Calculated properties

Formula	Space group	Functional	Remark	Volumetric mass density [g/cc]
CuInGa5	P4/mmm	r2SCAN	elastically unstable	6.77
HfBi₂F₁₁	Ibam, No. 72	r2SCAN	-	6.13
FeDy₆Sb₂	P-62m, No. 189	r2SCAN+rVV10	-	8.87
NiBiF₅	C2/c, No. 15	r2SCAN+U	-	5.65
GaPdSr₄	C2/c, No. 15	r2SCAN	-	3.97
Sn₂GeS₄	P2₁/m, No. 11	r2SCAN+rVV10	-	4.22
Al₂Ga₆Ca	Immm, No. 71	r2SCAN	-	4.85
N₂H₈VF₅	Pnma, No. 62	r2SCAN+U+rVV10	-	2.36